First-principles data

According to r²SCAN+rVV10, As10 Ca9 Cd1 Si1 (P-6) has a volume of 28 Å³/atom.
According to DFT (r2SCAN), Ga1 Li1 N4 Sr2 Zn2 (C2/m) has a volume of 13 Å³/atom.
At the DFT (r2SCAN) level, Ag14 O37 Sb12 (R-3) shows a volume of 13 Å³/atom.
According to r²SCAN+rVV10, Fr1 Ga1 Te2 (I4/mcm) has a volume of 38 Å³/atom.
According to vdW-DF-cx, H1 O4 Sc1 Te1 (P21/m) has a volume of 13 Å³/atom.
According to DFT (r2SCAN), Mg11 O24 Pd1 Zr6 (Cm) has a volume of 13 Å³/atom.
At the DFT (r2SCAN) level, B4 C4 Nb5 Ta2 (Immm) shows a volume of 11 Å³/atom.
According to hybrid DFT (HSE06), Al1 Cu1 S3 Se2 Zn3 (C222) has a volume of 21 Å³/atom.